First-principles data

We ran DFT (r2SCAN) on the monoclinic Y4SiTe3 (10-1) surface (No. 13) (remark: on (10−1), N next to Y, H to Si and Y) and found that its ΔE‡_diss from NH3(g) (r²SCAN) is 0.01 eV, its ΔE‡_diss(NH3*, r²SCAN) is 1.06 eV, its transition-state (TS) energy for NH3 splitting at the r2SCAN level is 0.01 eV and its E_ads(dissociated NH3, adjacent fragments, r2SCAN) is -0.69 eV.

When the orthorhombic BaMg2AsN (112) surface (No. 63) is calculated with DFT (r2SCAN) (remark: on (112), with the saddle 0.68 eV below the gas), the ΔE‡_diss from NH3(g) (r²SCAN) is 0.00 eV.

We ran DFT (r2SCAN) on the tetragonal La2CoCuGe2N2 (111) surface (No. 115) (remark: on (111), with the saddle 0.15 eV below the gas) and found that its ΔE‡_diss from NH3(g) (r²SCAN) is 0.00 eV.

When the NiAs-type TiSb (10-10) surface (No. 194) is calculated with DFT (r2SCAN) (remark: on (10−10), with the saddle 0.46 eV below the gas), the ΔE‡_diss from NH3(g) (r²SCAN) is 0.00 eV.

We ran DFT (r2SCAN) on the full-Heusler LuCo2Sn (110) surface (remark: on (110), with the saddle 0.19 eV below the gas) and found that its ΔE‡_diss from NH3(g) (r²SCAN) is 0.00 eV.

We ran DFT (r2SCAN) on a (110) slab of tetragonal Ti5Se4 (titanium selenide) (No. 87) (remark: on (110), next to Ti) and found that its ΔE‡_diss from NH3(g) (r²SCAN) is 0.58 eV, its ΔE‡_diss(NH3*, r²SCAN) is 1.57 eV, its transition-state (TS) energy for NH3 splitting at the r2SCAN level is 0.58 eV and its E_ads(dissociated NH3, adjacent fragments, r2SCAN) is -0.46 eV.

We ran DFT (r2SCAN) on the (001) surface of Hf4TaN4H (I4/m) (remark: on (001), with the saddle 0.04 eV below the gas) and found that its ΔE‡_diss from NH3(g) (r²SCAN) is 0.00 eV.

When a (011) slab of orthorhombic Nb2Mn4Si5 (niobium manganese silicide) (No. 72) is calculated with DFT (r2SCAN) (remark: on (011), with the saddle 0.34 eV below the gas), the ΔE‡_diss from NH3(g) (r²SCAN) is 0.00 eV.

We ran DFT (r2SCAN) on a (111) slab of orthorhombic LiCa2Si3 (lithium calcium silicide) (No. 69) (remark: on (111), with the saddle 0.32 eV below the gas) and found that its ΔE‡_diss from NH3(g) (r²SCAN) is 0.00 eV.

When a (10-1) slab of monoclinic Y4GaTe3 (yttrium gallium telluride) (No. 13) is calculated with DFT (r2SCAN) (remark: on (10−1), with the saddle 0.13 eV below the gas), the ΔE‡_diss from NH3(g) (r²SCAN) is 0.00 eV.

We ran DFT (r2SCAN) on the (101) surface of LuNiSn (Pnma) (remark: on (101), with the saddle 0.61 eV below the gas) and found that its ΔE‡_diss from NH3(g) (r²SCAN) is 0.00 eV.

When a (10-1) slab of monoclinic Gd4GaTe3 (gadolinium gallium telluride) (No. 13) is calculated with DFT (r2SCAN) (remark: on (10−1), with the saddle 0.07 eV below the gas), the ΔE‡_diss from NH3(g) (r²SCAN) is 0.00 eV.

We ran DFT (r2SCAN) on a (11-20) slab of trigonal Sr2LaIn5As6 (strontium lanthanum indium arsenide) (No. 156) (remark: on (11−20), with the saddle 0.32 eV below the gas) and found that its ΔE‡_diss from NH3(g) (r²SCAN) is 0.00 eV.

When the (010) surface of ScZrBi2 (Pnnm) is calculated with DFT (r2SCAN) (remark: on (010), with the saddle 0.22 eV below the gas), the ΔE‡_diss from NH3(g) (r²SCAN) is 0.00 eV.

We ran DFT (r2SCAN) on the (110) surface of NbFe2Ni8Ga5 (P4/mmm) (remark: on the NbNi4Ga3 side of (110), with the saddle 0.47 eV below the gas) and found that its ΔE‡_diss from NH3(g) (r²SCAN) is 0.00 eV.

When the orthorhombic Sc-Cu-Al compound ScCu14Al (122) surface (No. 25) is calculated with DFT (r2SCAN) (remark: on the second side of (122), with the saddle 0.29 eV below the gas), the ΔE‡_diss from NH3(g) (r²SCAN) is 0.00 eV.